First-principles data

When a freestanding sheet of Bi3SbTe6 [#8] (layer count 1) is calculated with HSE06@PBE, the computed Eg is 1.4 eV.